[DFT-r2SCAN] Hf2ScN3 (P-3m1), (10-10) surface, 5.5 Å thick: calculated band gap = 0.0 eV
[DFT-r2SCAN] Ni7Si3 (C2/m), (100) surface, 11.9 Å film: calculated band gap = 0.0 eV
[MS1] NaLiBe2P2 (P-3m1), (11-20) surface, 3.6 Å film: calculated band gap = 2.3 eV
[DFT-HSE06] NiAgCu4Al2 (R3m): calculated band gap = 0.0 eV